Calculated properties

Task: estimate the r2SCAN result for NiAl (CsCl prototype) with Ni replaced by S at the Σ5 [001](310) STGB (1.29 at/nm² of solute) (remark: not checked against measurements).
Answer: minimum E_seg with respect to an equivalent bulk NiAl site (negative if bound) -1.99 eV

Task: estimate the ωB97M-V//r2SCAN+rVV10 result for bis(ethylcyclopentadienyl)ruthenium adsorbed on a full inhibitor layer of butylamine (bound by BuNH2 → C4H11N*; 1.7 per nm²), less one molecule per cell, on amorphous Si3N4 with 4.3×10¹⁴ cm⁻² NH2 and 4.3×10¹⁴ cm⁻² NH (1.16 nm² supercell) (remark: not checked against measurements; one patch of a glass that a learned potential made; the slab has a lower form).
Answer: molecular adsorption energy (negative if bound) -1.19 eV

Task: estimate the HSE06 on r2SCAN geometries result for an In atom (bonded to 5 O at 2.05 to 2.23 Å) in amorphous In-Ga-O with In:Ga = 3:1 (sample 1, generated by quenching, no defect introduced) (remark: such values missed their lab check, which had only other elements; a learned potential made the glass; the sign means little, as η is near 1).
Answer: ¹¹⁵In nuclear quadrupole coupling constant (C_Q) -127 MHz

Q: What does r2SCAN+rVV10 give for a single Ir adatom on a pseudomorphic Cu overlayer two atomic layers thick on Ir(111) (remark: this method missed its lab check on metal adatoms; the adatom is metastable, as it's lower once it enters or rearranges the surface; it's partly embedded in the top layer; the program warned about an electronic state; the added element's arrangement is assumed)?
A: The adsorption energy relative to the free atom (negative = bound) is -5.034 eV.

Q: What does harmonic transition-state theory on optB88-vdW//rev-vdW-DF2 give for CH3NH* → CH3* + NH* on Si-terminated IrSi(011) (b < a < c) (remark: the same calculation in rev-vdW-DF2 missed its lab check on barriers)?
A: The decadic logarithm of the forward rate coefficient in s⁻¹ at 200 °C is -15.1, the decadic logarithm of the forward rate coefficient in s⁻¹ at 300 °C is -10.2, the decadic logarithm of the forward rate coefficient in s⁻¹ at 400 °C is -6.7 and the log10 of the reverse reaction rate per site in s⁻¹ at unit coverages and 300 °C is -6.7.

Q: What does r2SCAN-D4//PBE0-D3(BJ) give for the gas-phase reaction Pd(dmap)2 + H2O → Pd(OH)(dmap) + Hdmap (dmap: 1-dimethylamino-2-propoxo) (remark: not checked against measurements; the saddle lies below the separated products; the barrier from the reactants' complex may be much higher)?
A: The single-step enthalpy barrier at 298 K from separated reactants is 46.8 kJ mol⁻¹.

Task: estimate the scalar-relativistic r2SCAN result for an isolated neutral V–Bi atom pair (lowest-energy spin-unrestricted solution found).
Answer: net number of unpaired spins at a separation of 1.4 Å 4, net number of unpaired spins at a separation of 1.5 Å 4, net number of unpaired spins at a separation of 1.6 Å 4 and net number of unpaired spins at a separation of 1.8 Å 4

Task: estimate the RPBE//rev-vdW-DF2 result for the decomposition of chemisorbed or physisorbed OSiO to surface-bound SiO and O on Ni/Si-terminated NiSi(111) (remark: the barrier may be too low, as DFT didn't follow the whole path).
Answer: activation energy from the adsorbed reactant 0.43 eV

Q: What does HISS give for a vacancy on the Ga sublattice in GaAs (total spin moment of 3 μB in the 0 charge state and 2 μB in the -1 charge state) (remark: the spin is unsure; such values missed their lab check)?
A: The vertical emission energy for recombination of a conduction band electron with the defect in charge state 0 is 0.96 eV, the Franck-Condon photoionization energy for electron release from charge -1 is 1.57 eV, the vertical optical emission energy, defect to valence band, charge -1 before capture is 0.15 eV and the E_opt (vertical), hole photoionization to the valence band from charge 0 is 0.76 eV.

Task: estimate the r2SCAN result for interfacial Mn in the Mo(110)/Si3N4(0001) coincidence interface (beta polymorph of Si3N4) (Mo replaced by a solute atom 1.2 Å from the interface, coverage one solute per 1.05 nm², 15 and 2 surface cells matched, relative rotation 19.5°, Si3N4 strained 3.6% and 1.5%) (remark: not checked against measurements; an idealized interface, with no sites tried inside the Si3N4).
Answer: solute segregation energy, referenced to a substitutional site in bulk Mo (negative values favour segregation) -0.67 eV

Q: What does harmonic transition-state theory on rev-vdW-DF2 give for the reaction Ir(Cp)* + H* → Ir* + CpH* on Al/Ir-terminated IrAl(110) (remark: this method missed its lab check on barriers; only an estimate, as no saddle converged)?
A: The log10 of the forward reaction rate per site in s⁻¹ at unit coverages and 200 °C is -18.4, the log10 of the forward reaction rate per site in s⁻¹ at unit coverages and 300 °C is -13.3, the log10 of the forward reaction rate per site in s⁻¹ at unit coverages and 400 °C is -9.8 and the log10 of the reverse reaction rate per site in s⁻¹ at unit coverages and 300 °C is -2.8.

Q: What does ωB97M-V//ωB97X-D3(BJ) give for the gas-phase ion-pair formation e⁻ + Mo(allyl)3 → Mo(allyl)2⁺ + allyl⁻ + e⁻ (remark: not checked against measurements)?
A: The reaction threshold energy from thermochemistry at 0 K is 8.38 eV.

Task: estimate the PBEsol result for the band of the Si-O stretch of O bonded to Hf and Si (mixed with the motion of the slab's own bonds; Hf-O stretch of O bonded to Hf and Si; one mode per cell) at the reacting site after the step O-H* + HfCl4 → O-HfCl3* + HCl on amorphous SiO2 with 4.1 OH per nm² (1.5 nm² cell) (remark: not checked against measurements; one small patch, and a learned potential made the glass; the product may have lower forms).
Answer: IR intensity per cell with the field normal to the surface 290 km/mol

Task: estimate the r2SCAN on r2SCAN+rVV10 geometries result for an N atom (in C8H25HfN4; bonded to 2 C and Hf; one of 2 alike) of reacted Hf(NMe2)4 (turned into C8H25HfN4 (with H from the slab, on O and Ti)) on OH-terminated anatase TiO2(001) (4.7 terminal OH nm⁻²) (coverage = 0.78/nm2) (remark: the real surface's full reconstruction is left out; other products may be lower).
Answer: Bader effective charge of nitrogen in the ground state -1.28 e, Q_Bader of N (final state, incl. core-hole charge) -1.20 e, Bader electrons gained by the adsorbate upon core-hole creation (overestimates the charge transfer) 0.18 and initial-state N 1s CLS range over like atoms (max − min) 0.25 eV

Q: What does detailed balance with unit sticking on optB88-vdW//rev-vdW-DF2 give for RuO2 adsorption on Ru/Si-terminated CsCl-type RuSi(110) (remark: the same calculation in rev-vdW-DF2 missed its lab check on binding energies; the surface itself rearranges)?
A: The desorption rate constant at 200 °C, log10(k/s⁻¹) is -38.3, the desorption rate constant at 300 °C, log10(k/s⁻¹) is -28.5 and the desorption rate constant at 400 °C, log10(k/s⁻¹) is -21.6.

Q: What does r2SCAN give for a Zn atom (with a share of the trapped electrons; neighbours O at 1.95, 1.98 and 2.11 Å; nearest metal Ga at 2.38 Å; 1.71 Å from the defect) at an O vacancy (charge 0; the missing O was bonded to 2 In, 1 Ga and 1 Zn; nearest metals Ga at 1.7 Å, Zn at 1.7 Å, In at 2.5 Å, In at 3.0 Å and Ga at 3.5 Å) in amorphous In-Ga-Zn oxide (In:Ga:Zn = 5:1:3) (remark: a learned potential made the glass)?
A: The Δns in the atomic sphere relative to the same atom without the defect is 0.07.

Task: estimate the HSE06 result for Cl on C's site in C (Fd-3m).
Answer: upper limit of the stable charge-state range 2 e

Task: estimate the HSE06 on r2SCAN geometries result for an O atom (bonded to 4 In; 2.80 Å from the defect) at interstitial H (charge -1; as H on metal; nearest metals Zn at 1.8 Å, In at 1.9 Å, Zn at 2.0 Å, Zn at 3.0 Å and In at 3.1 Å) in amorphous In-Zn oxide (In:Zn = 1:1) (remark: such values missed their lab check; a learned potential made the glass; it may ionize in a larger cell; usually not the lowest form at this charge).
Answer: C_Q(¹⁷O) -2.25 MHz

Task: estimate the HISS result for an N vacancy near the interface of Si3N4 on polar GaN surfaces (5.3 Å into the amorphous Si3N4 from interface 2, the N face, (000-1), of GaN against Si3N4, total charge +2, reaction: H in the N vacancy → the vacancy + H on a nearby anion) (remark: one path at one site in one model; not checked against measurements).
Answer: energy change of the reaction (products minus reactants) 0.46 eV

Q: What does harmonic transition-state theory on rev-vdW-DF2 give for the WCl5* + SiH3* → WCl4* + SiH3Cl* step on the (112) surface of tetragonal WSi2 with Si termination (remark: this method missed its lab check on barriers; the saddle is mainly another motion than the bond's breaking; a reactant or product has no intact minimum; further bonds break past the saddle)?
A: The log10 of the forward reaction rate per site in s⁻¹ at unit coverages and 200 °C is 8.0, the log10 of the forward reaction rate per site in s⁻¹ at unit coverages and 300 °C is 8.5 and the log10 of the forward reaction rate per site in s⁻¹ at unit coverages and 400 °C is 8.9.

Q: What does ωB97M-V//ωB97X-D3(BJ) give for the gas-phase dissociation GeMe3(OPh) → GeMe2(OPh) + CH3 (remark: not checked against measurements)?
A: The D_0 is 3.42 eV.

Q: What does rev-vdW-DF2 give for C in place of one Ru atom in the top plane of the Ru(0001) surface (C relaxes off the site) (remark: metastable, as the impurity lies lower away from the site)?
A: The h_C above the clean-surface top atomic plane is -0.53 Å, the off-center displacement of C is 1.33 Å, the shortest d(C–Ru) is 1.99 Å, the Bader charge of the carbon atom is -0.67 e and the maximal displacement magnitude among host atoms is 0.15 Å.

Q: What does HSE06 ΔSCF on r2SCAN geometries give for an O atom (neighbours Zn at 1.84 Å (which has 4 O), In at 2.10 Å (5 O), In at 2.13 Å (5 O); 3.04 Å from the defect) at an O vacancy holding one H (charge +1; as H on metal; the missing O was bonded to 2 In and 2 Zn; nearest metals Zn at 1.9 Å, In at 2.1 Å, In at 2.9 Å, Zn at 3.1 Å and Ga at 3.1 Å) in non-crystalline In–Ga–Zn oxide with [In]:[Ga]:[Zn] = 3:1:2 (remark: not checked against measurements; a learned potential made the glass; without the cell's charged background, about 0.2 eV higher per unit of positive charge)?
A: The ΔBE(O 1s) relative to the O mean in the defect-free film is -0.65 eV.

Q: What does ωB97M-V//ωB97X-D3(BJ) give for the gas-phase dissociative electron attachment e⁻ + WMe → W + CH3⁻ (remark: not checked against measurements; a ground state's spin is unsure)?
A: The reaction threshold energy from thermochemistry at 0 K is 2.65 eV.